At the vdW-DF2 level, the (110) surface plane of VMnFeAl [F-43m] (8.0-Å-thick slab) (remark: doubtful) shows a work function φ of 4.54 eV.
According to SevenNet-l3i5 (machine-learned potential), Sc8Ir2Cu3AuIn2 [Pm] has a transverse wave speed cT in a polycrystalline solid of 1.610 km/s and a θD from elastic constants of 203.1 K.